formula & symmetry & functional & result \\
\hline
U$_4$C$_2$N & R-3m & r²SCAN & spectral position of the reflectivity minimum 740 nm; reflectance at the dip minimum 41 % \\
KLiAgBr$_3$ & P2$_1$/m & r2SCAN+rVV10 & formation energy per atom -1.36 eV atom⁻¹ \\
Na$_2$AgCeBr$_6$ & C2 & r2SCAN+U & average net Bader charge per Na atom 0.88 e; average net Bader charge per Ag atom 0.55 e; average net Bader charge per Ce atom 1.99 e; average net Bader charge per Br atom -0.72 e \\
Ca$_2$ZnMoO$_6$ & R3 & r²SCAN & volume 11.8 Å³/atom \\
C$_{25}$H$_{34}$O$_3$ & P1 & r²SCAN & r2SCAN gap without SOC 3.18 eV \\
NiMn(PO4)2 & R3 & r2SCAN+U & volume 11.4 Å³/atom \\
CaPt(PO$_4$)$_2$ & P-3 & r²SCAN & elastic stiffness C15 -5.4 GPa \\
RbNa$_2$Tl$_3$Cl$_6$ & C2/m & r2SCAN+rVV10 & volume 28.9 Å³/atom \\
LiN & Immm & r²SCAN & volume-specific absorption cross-section σ$_{abs}$/V of a small sphere in H₂O (400–700 nm) 53 μm²/μm³; volume-specific absorption cross-section σ$_{abs}$/V of a small sphere in H₂O (700–1350 nm) 6.1 μm²/μm³ \\
MnNi$_3$Al$_4$ & Pmmm & r²SCAN & volume 12.2 Å³/atom \\
Sc$_8$FeGa$_2$ & C2/m & r²SCAN & volume 20.7 Å³/atom \\
V2Ir2Pd & P4/mbm & r²SCAN & D(E$_F$) 0.76 per eV per atom \\